Cr6Ga4Pd (space group Cmc21, orthorhombic)
functional: r2SCAN
shear modulus: 65 GPa
Young's modulus: 159 GPa

HHfO (space group P-4m2, tetragonal)
functional: r2SCAN
shear modulus: 76 GPa
Young's modulus: 200 GPa

hexagonal dipalladium silicide
functional: r2SCAN
shear modulus: 54 GPa
Young's modulus: 147 GPa

Cs2Sb2Si (space group Ibam, orthorhombic)
functional: r2SCAN
shear modulus: 6 GPa
Young's modulus: 15 GPa

GeMn3Nb4 (space group I4/mmm, tetragonal)
functional: r2SCAN
shear modulus: 50 GPa
Young's modulus: 134 GPa

FeMn2O6Os (space group R3, rhombohedral)
functional: r2SCAN+U
shear modulus: 65 GPa
Young's modulus: 173 GPa

C2MoTa (space group R-3m, rhombohedral)
functional: r2SCAN
shear modulus: 205 GPa
Young's modulus: 512 GPa

Ga3U2Zn (space group P63/mmc, hexagonal)
functional: r2SCAN
shear modulus: 57 GPa
Young's modulus: 141 GPa

Li2CoO2 (space group Ibca)
functional: r2SCAN+U
shear modulus: 49 GPa
Young's modulus: 124 GPa

Fe3Ge (space group P63/mmc, hexagonal)
functional: r2SCAN
shear modulus: 69 GPa
Young's modulus: 181 GPa

PO (phosphorus monoxide) (space group P-3m1, trigonal)
functional: r2SCAN+rVV10
shear modulus: 19 GPa
Young's modulus: 44 GPa

KVO3 (potassium vanadium trioxide) (space group Pbcm, orthorhombic)
functional: r2SCAN+rVV10
shear modulus: 15 GPa
Young's modulus: 39 GPa